First-principles data

Pd7Ag4 (C2/m); r2SCAN meta-GGA; average DOS within approximately ±0.4 eV of the Fermi level 0.898 states/eV per atom